{"compound": "BaHSBr", "space_group": "P63mc", "system": "on the lattice of BaHSI", "method": "DD-r2SCANH", "calculated lowest direct band-gap energy E_dir [eV]": 6.554}